DFT results

- PbC7 in P-6m2: GFN1-xTB (tight binding) (remark: doubtful: it relaxed to a cell whose proportions differ from the given one's by over 8%) density of states within about 0.2 eV of the Fermi level 0.152 states/eV per atom